Computed values

When a polar o-phase (Pca21) Hf0.5Zr0.5O2 (011) film with 8 layers of metal ions and vacuum on both sides (polar axis c, Hf and Zr in alternate planes, at +1.5% biaxial strain, with 1 × (OH⁻ added on the positive face and H⁺ added on the negative face) per 39 Å² cell) is calculated with one-shot HSE06 on r2SCAN+rVV10 orbitals and geometries (remark: this method missed its lab check; sensitive to the arrangement of H; the k-mesh can miss a band edge), the ionisation energy I from bulk Ev at the surface with positive bound charge is 8.13 eV and the bulk-based ionization potential (IP) of the negative polar face is 6.68 eV.

We ran HSE06 on r2SCAN+rVV10 geometries on a slab model of the orthorhombic Pbcn ZrO2 (001) surface (free-standing, 6 cation layers) (reference cell for hkl: 5.0 × 5.6 × 5.2 Å, adsorbate loading per face: 1 H2O per 28 Å²) (remark: this method missed its lab check; the Pbcn crystal isn't quite a minimum; it may have no barrier to the lower form; sensitive to the arrangement of H; only metastable; the k-mesh can miss a band edge) and found that its IE from the bulk valence band edge (two-face mean) is 7.42 eV.

When a free-standing (101) film of 10 cation layers cut from polar orthorhombic (Pca21) HfO2 (polar axis c, bare) is calculated with one-shot HSE06 on r2SCAN+rVV10 orbitals and geometries (remark: this method missed its lab check; it may have no barrier to the lower form; only metastable; the k-mesh can miss a band edge), the ionisation energy I from bulk Ev at the surface with positive bound charge is 5.66 eV and the bulk-based ionization potential (IP) of the negative polar face is 9.22 eV.

We ran HSE06 on r2SCAN+rVV10 geometries on a free-standing (100) film of 2 cation layers cut from θ (C2/m) Al2O3 (indexed on a 11.8 × 2.9 × 5.6 Å cell, bare) (remark: not checked against measurements; the k-mesh can miss a band edge) and found that its E_vac − E_VBM averaged over both surfaces is 8.16 eV, its electron affinity averaged over both surfaces is 1.98 eV and its computed band gap Eg (counting any surface states) is 6.18 eV.

When an isolated slab of 6 cation layers cleaved from bulk brookite TiO2 parallel to (001) (reference cell for hkl: 9.2 × 5.4 × 5.1 Å, adsorbate loading per face: 3 H2O per 50 Å²) is calculated with one-shot HSE06 on r2SCAN+rVV10 orbitals and geometries (remark: this method missed its lab check; sensitive to the arrangement of H; the k-mesh can miss a band edge), the IE from the bulk valence band edge (two-face mean) is 7.60 eV.

When a free-standing (110) film of 7 cation layers cut from zinc blende (F-43m) ZnO (indexed on a 4.5 × 4.5 × 4.5 Å cell, bare) is calculated with r2SCAN+rVV10 (remark: the same calculation in HSE06 missed its lab check; the k-mesh can miss a band edge), the IE from the bulk valence band edge (two-face mean) is 6.23 eV.